Simulation summary

formula; space group; functional; volume [Å³/atom]
Sr-Ca-Pt-Pd compound Sr2Ca2Pt2Pd; No. 160; vdW-DF-C09; 24.8